First-principles data

Calculations on W3MoS4Te4 (Pm) with PBE+D3(BJ) yield a density of states within about 0.4 eV of the Fermi level of 0.325 states/eV per atom.
Calculations on As substituting for Bi (site 1 of 2) in Au2InSnBi2 (R3m) (12.5% As) with DFT (PBE) yield a density of states within about 0.4 eV of the Fermi level of 0.410 states/eV per atom.
With DFT (PBEsol), we obtain for AgLiTcCl6 (R3) (remark: doubtful) a density of states within about 0.4 eV of the Fermi level of 0.806 states/eV per atom.
Calculations on substitutional ruthenium in hexagonal close-packed Os (1 of 36 replaced) with LAK yield a density of states within about 0.4 eV of the Fermi level of 0.548 states/eV per atom.
Calculations on Hf₄C₃N (Pm3̄m, No. 221) with r2SCAN meta-GGA yield a density of states within about 0.4 eV of the Fermi level of 0.176 states/eV per atom.
Calculations on fcc Ir (Fm-3m) with DFT (PBE) yield a density of states within about 0.4 eV of the Fermi level of 0.989 states/eV per atom.
With r2SCAN+rVV10, we obtain for Pb substituting for Mn in MnTaSe2Te2 (P-6m2) (1 in 4) (remark: not the ground state) a density of states within about 0.4 eV of the Fermi level of 0.518 states/eV per atom, a spin polarisation near the Fermi level of 17.10 % and a largest spin moment on one atom of 3.602 μB.
With DFT (PBEsol), we obtain for a neutral Y vacancy in C14 Mg2Y (P63/mmc) (36-atom cell) a density of states within about 0.4 eV of the Fermi level of 1.065 states/eV per atom.
Calculations on a neutral iron vacancy in FeNiB₂ (I4̄m2, No. 119) (supercell of 32 atoms) with r2SCAN meta-GGA yield a density of states within about 0.4 eV of the Fermi level of 0.394 states/eV per atom, a spin polarisation near the Fermi level of 1.90 %, a net spin moment of the cell of 9.053 μB and a largest spin moment on one atom of 1.482 μB.
With DFT-LDA, we obtain for CSi₃ (Pm, No. 6) a density of states within about 0.4 eV of the Fermi level of 0.183 states/eV per atom.
With DFT (PBEsol), we obtain for TiTaSi4 (Amm2) a density of states within about 0.4 eV of the Fermi level of 0.419 states/eV per atom.
Calculations on HfWO5 (Pm) with DFT (PBEsol) (remark: doubtful: the average over energy may be far from the value at the Fermi level itself, and can even change the other way) yield a density of states within about 0.4 eV of the Fermi level of 0.036 states/eV per atom.